Simulation summary

1. non-crystalline MgSiO<sub>3</sub>, reaction Mg-O + H2 → Mg-H + H-O of one molecule with one Mg-O bond, one 2.02 Å bond taken as a low-product site, its attacked Mg bound to 5 O and its leaving O bound to 1 Si and 2 Mg at 91° and 137° to the bond: PBE0-D3(BJ) on r2SCAN+rVV10 geometries (remark: a learned potential made the glass) theoretical E<sub>g</sub> (Γ point, unreacted cell without the molecule) 5.90 eV, theoretical zone-centre energy gap of the cell before the neighbouring molecule reacts 5.97 eV, theoretical zone-center band gap of the transition-state supercell 5.31 eV, theoretical zone-centre energy gap of the cell at the product geometry 6.59 eV